Crystal  Space group  Functional  Minimum optical phonon frequency ω_min at the Γ point (imaginary modes negative) [cm-1]
Ti2TaMo3  Cmm2  PET-OMAD-S (machine-learned potential)  34.63